Computed values

| Compound | System | Theory | Remark | ΔE‡_elec(gas) contribution to ΔG‡ (25 °C) [kJ mol⁻¹] | Continuum solvation correction ΔΔG_solv to the free-energy barrier at 25 °C [kJ mol⁻¹] | Zero-point vibrational energy (ZPVE) contribution to the Gibbs energy of activation at 25 °C [kJ mol⁻¹] | Thermal enthalpy correction to ΔG‡ (excluding ZPE) at 25 °C [kJ mol⁻¹] | Entropic contribution (−TΔS‡) to the Gibbs free energy of activation at 25 °C [kJ mol⁻¹] |
|---|---|---|---|---|---|---|---|---|
| aqueous cleavage of the Si-Si bond of SiF-Si at a corner of a ten-atom cage cut from silicon and capped with H, as on a (111) face (a cluster model of silicon) by F⁻ | 3 further explicit waters, etchant at 1 mol/L, associative path | ωB97M-V/SMD//B3LYP-D4 | this method missed its lab check; rough, as its top isn't a saddle; B3LYP-D4 and ωB97M-V disagree, so the saddle may be misplaced | -85.8 | 96.7 | 3.0 | 0.6 | 55.3 |
| hydrolytic Si–N scission by liquid H2O in a Si(NHSiH$_{3}$)$_{2}$(OH)-NHSiH$_{3}$ cluster representing silicon nitride | 3 further explicit waters, in pure water, direct path with no adduct | ωB97M-V/SMD//B3LYP-D4 | this method missed its lab check; ωB97M-V's Si-N barriers are far below those from measured etch rates | 59.1 | -13.4 | 7.7 | -2.1 | 48.7 |
| the aqueous cleavage of the Si-Ge bond of Si(OSiH3)3-GeH3 (a cluster model of SiGe under its native oxide) by water | 3 further explicit waters, in pure water, associative path | ωB97M-V/SMD//B3LYP-D4 | this method missed its lab check; ωB97M-V's barriers for Ge and SiGe are far above those from measured etch rates | 103.5 | -63.8 | 2.4 | -1.1 | 51.3 |
| the aqueous cleavage of the Si-Si bond of Si(SiH3)F2-SiH3 (a cluster model of silicon) by HF | 3 further explicit waters, etchant at 1 mol/L, associative path | ωB97M-V/SMD//B3LYP-D4 | this method missed its lab check | 123.4 | -97.2 | -5.8 | 1.3 | 48.0 |
| the aqueous cleavage of the Si-O bond of Si(OH)3-OSO2OH (a cluster model of SiO2 in sulfuric acid) by OH⁻ | 3 further explicit waters, etchant at 1 mol/L, associative path | ωB97M-V/SMD//B3LYP-D4 | this method missed its lab check | 32.7 | -2.9 | -0.4 | -7.8 | 18.1 |
| H$_{2}$F$_{3}$⁻-mediated Si–O bond scission in the SiO$_{2}$ model cluster SiF$_{3}$-OSi(OH)$_{3}$ in water | 3 further explicit waters, etchant at 1 mol/L, associative path | ωB97M-V/SMD//B3LYP-D4 | this method missed its lab check | 140.2 | -127.1 | 1.9 | -0.6 | 2.3 |
| the aqueous cleavage of the Al-N bond of Al(OH)2(H2O)-NHAl(OH)2(H2O) (a cluster model of AlN) by Cl⁻ | 3 further explicit waters, etchant at 1 mol/L, a path on which the metal first binds the new group | ωB97M-V/SMD//B3LYP-D4 | this method missed its lab check; the metal has fewer neighbors than in many solids, so may react far more easily than its film; the metal may hold too few waters; ωB97M-V's barriers on metals are below measured ones; forms with a further bridge, which can be much lower, were left out | -152.4 | 137.7 | 9.7 | -3.1 | 61.3 |
| HF$_{2}$⁻-mediated Zr–O bond scission in the ZrO$_{2}$ model cluster Zr(OH)$_{2}$F-OZr(OH)$_{3}$ in water | 3 further explicit waters, etchant at 1 mol/L, a path on which the metal first binds the new group | ωB97M-V/SMD//B3LYP-D4 | this method missed its lab check; the metal has fewer neighbors than in many solids, so may react far more easily than its film; the metal may hold too few waters; ωB97M-V's barriers on metals are below measured ones; forms with a further bridge, which can be much lower, were left out | 46.7 | 10.2 | 0.1 | -0.7 | 0.9 |
| HF$_{2}$⁻-mediated In–O bond scission in the In$_{2}$O$_{3}$ model cluster In(OH)$_{2}$(H$_{2}$O)-OIn(OH)$_{2}$(H$_{2}$O) in water | 3 further explicit waters, etchant at 1 mol/L, a path on which the metal first binds the new group | ωB97M-V/SMD//B3LYP-D4 | this method missed its lab check; the metal has fewer neighbors than in many solids, so may react far more easily than its film; the metal may hold too few waters; ωB97M-V's barriers on metals are below measured ones; forms with a further bridge, which can be much lower, were left out | 58.8 | -17.6 | -4.8 | 0.0 | -1.4 |
| aqueous cleavage of the Si-O bond of Si(OH)3-OH by NH2OH (by its O) | 3 further explicit waters, etchant at 1 mol/L, associative path | ωB97M-V/SMD//B3LYP-D4 | this method missed its lab check | 0.6 | 13.7 | 5.3 | -3.5 | 59.0 |
| NH$_{4}$⁺-assisted Mo–O cleavage by aqueous HF$_{2}$⁻ in the MoO$_{2}$(OH)-OMoO$_{2}$OH model of MoO$_{3}$ | 3 further explicit waters, etchant at 1 mol/L, its parts already together, a path on which the metal first binds the new group | ωB97M-V/SMD//B3LYP-D4 | this method missed its lab check; the metal has fewer neighbors than in many solids, so may react far more easily than its film; the metal may hold too few waters; ωB97M-V's barriers on metals are below measured ones; forms with a further bridge, which can be much lower, were left out | -61.2 | 2.3 | 12.5 | -5.1 | 68.8 |
| the aqueous cleavage of the Si-O bond of Si(OH)3-OSi(OH)3 (a cluster model of SiO2) by H3PO4 | 3 further explicit waters, etchant at 1 mol/L, associative path | ωB97M-V/SMD//B3LYP-D4 | this method missed its lab check | -73.1 | 69.4 | 15.0 | -4.8 | 68.1 |
| the aqueous cleavage of the Ge-Ge bond of GeH(GeH3)(OH)-GeH3 (a cluster model of germanium) by OH⁻ | 3 further explicit waters, etchant at 1 mol/L, associative path | ωB97M-V/SMD//B3LYP-D4 | this method missed its lab check; ωB97M-V's barriers for Ge and SiGe are far above those from measured etch rates | -47.0 | 76.3 | -2.9 | -0.7 | 53.2 |
| the aqueous cleavage of the Ge-O bond of GeCl2(OH)-OGeH3 (a cluster model of GeO2) by H2O2 (keeping its O-O bond) | 3 further explicit waters, etchant at 1 mol/L, associative path | ωB97M-V/SMD//B3LYP-D4 | this method missed its lab check | -59.8 | 51.4 | 6.6 | -2.0 | 59.0 |
| aq. H$_{2}$O$_{2}$ oxidation of Ge(SiH$_{3}$)$_{2}$F-SiH$_{3}$ (Ge-Si bond, SiGe cluster model) | 3 further explicit waters, etchant at 1 mol/L, multistep oxidation | ωB97M-V/SMD//B3LYP-D4 | this method missed its lab check; ωB97M-V's barriers for Ge and SiGe are far above those from measured etch rates | 12.4 | 27.8 | 4.7 | -3.9 | 61.9 |
| aqueous oxidation of the Si-Si bond of Si(OSiH3)2(SiH3)-SiH3 (a cluster model of silicon under its native oxide) by HO2⁻ | 3 further explicit waters, etchant at 1 mol/L, multistep oxidation | ωB97M-V/SMD//B3LYP-D4 | this method missed its lab check; rough, as its top isn't a saddle | -92.9 | 50.7 | 9.2 | -1.4 | 58.0 |
| the aqueous cleavage of the Si-O bond of Si(OH)3-OSi(OH)3 (a cluster model of SiO2) by HF2⁻ | 4 further explicit waters, etchant at 1 mol/L, associative path | ωB97M-V/SMD//B3LYP-D4 | this method missed its lab check | -2.8 | 35.8 | 5.4 | -3.3 | 7.8 |
| the aqueous cleavage of the Ga-O bond of Ga(OH)2(H2O)-OZn(OH)(H2O)2 (a cluster model of an oxide of In, Ga, Zn or Sn, such as IGZO or ITO) by oxalic acid | 3 further explicit waters, etchant at 1 mol/L, a path on which the metal first binds the new group | ωB97M-V/SMD//B3LYP-D4 | this method missed its lab check; rough, as its top isn't a saddle; the metal has fewer neighbors than in many solids, so may react far more easily than its film; the metal may hold too few waters; ωB97M-V's barriers on metals are below measured ones; forms with a further bridge, which can be much lower, were left out | -7.4 | 55.9 | -4.4 | -1.6 | 1.4 |
| aqueous-phase Si–N bond cleavage by H2O, aided by F⁻, in the SiN_x model cluster Si(NH$_{2}$)$_{2}$(OH)-NHSiH$_{3}$ | 3 further explicit waters, etchant at 1 mol/L, associative path | ωB97M-V/SMD//B3LYP-D4 | this method missed its lab check; ωB97M-V's Si-N barriers are far below those from measured etch rates | 73.3 | -73.5 | 18.3 | -3.8 | 61.3 |
| aqueous oxidation of the Si-H bond of Si(SiH3)3-H (a cluster model of silicon) by H2O2 with HF | 3 further explicit waters, etchant at 1 mol/L, its parts already together, one-step oxidation | ωB97M-V/SMD//B3LYP-D4 | this method missed its lab check; B3LYP-D4 and ωB97M-V disagree, so the saddle may be misplaced; probably too high, as this functional overestimates saddles with a long O-O bond | 129.4 | -5.1 | -10.4 | 2.3 | 47.2 |
| aqueous cleavage of the B-O bond of B(OH)2-OSi(OH)3 (a cluster model of borosilicate glass) by HF with H3PO4 | 3 further explicit waters, etchant at 1 mol/L, its parts already together, associative path | ωB97M-V/SMD//B3LYP-D4 | this method missed its lab check | -98.5 | 68.0 | 16.8 | -6.4 | 70.4 |
| Zr–N bond cleavage in Zr(OH)$_{3}$-NHZr(OH)$_{3}$ (a cluster model of the oxidized zirconium nitride surface) by F⁻ in aqueous solution | 3 further explicit waters, etchant at 1 mol/L, a path on which the metal first binds the new group | ωB97M-V/SMD//B3LYP-D4 | this method missed its lab check; the metal has fewer neighbors than in many solids, so may react far more easily than its film; the metal may hold too few waters; ωB97M-V's barriers on metals are below measured ones; forms with a further bridge, which can be much lower, were left out | 60.5 | -8.4 | 2.9 | -3.6 | 6.9 |
| Si–O bond cleavage in SiF$_{3}$-OSi(OH)$_{3}$ (SiO$_{2}$ cluster model) by HF with H$_{3}$PO$_{4}$ in aqueous solution | 3 further explicit waters, etchant at 1 mol/L, its parts already together, associative path | ωB97M-V/SMD//B3LYP-D4 | this method missed its lab check | -45.4 | 5.5 | 11.6 | -5.0 | 67.9 |
| aqueous cleavage of the In-O bond of In(OH)2(H2O)-OZn(OH)(H2O)2 (a cluster model of an oxide of In, Ga, Zn or Sn, such as IGZO or ITO) by oxalic acid | 3 further explicit waters, etchant at 1 mol/L, a path on which the metal first binds the new group | ωB97M-V/SMD//B3LYP-D4 | this method missed its lab check; the metal has fewer neighbors than in many solids, so may react far more easily than its film; the metal may hold too few waters; ωB97M-V's barriers on metals are below measured ones; forms with a further bridge, which can be much lower, were left out | 41.2 | 12.9 | -8.1 | 0.8 | -3.3 |